Computed values

BaCaTaNbO6 (F-43m) by rSCAN -> density of states within about 0.2 eV of the Fermi level 0.264 states/eV per atom
SnGe₂SeTe₂ (No. 164), +1% equibiaxial strain in (112̄0) by PBEsol -> calculated band gap 0.0 eV
Sr2LuFeO6 (Fm-3m), +2% biaxial strain in the (001) plane, other dimensions held by HSE06 (remark: not the ground state) -> largest spin moment on one atom 2.907 μB
Sn₃GeSe₄ (No. 160), ε_[0001] = -0.5%, uniaxial by r²SCAN -> volume 27 Å³/atom